Simulation summary

low-density a-InGaZnO4 (ρ = 5.24 g/cm³), O atom (bonded to 1 In and 2 Ga; 2.87 Å from the defect) at an O vacancy holding two H (charge 0; as two H on metals; the missing O was bonded to 2 In and 1 Ga; nearest metals Ga at 1.8 Å, In at 2.3 Å, In at 2.4 Å, Ga at 3.2 Å and Ga at 3.4 Å); LAK on r2SCAN geometries (remark: such values missed their lab check; a learned potential made the glass); ¹⁷O C_Q: 4.84 MHz